Simulation summary

Compound	Case	Functional	Remark	Ground-state partial charge on Cu from Bader analysis [e]	Bader charge of Cu with the core hole (hole charge included) [e]
clean Cu(111) surface	surface Cu atom (bonded to 9 Cu, and to C of the adsorbate; 0.1 Å above the adsorbate-free surface's top heavy atom; one of 2 alike) beside the adsorbed product of the step RuCp2 → Ru(C5H5)* + C5H5*, 1.14 nm⁻² coverage	r²SCAN on r²SCAN+rVV10 geometries	the product may have lower forms	0.12	0.61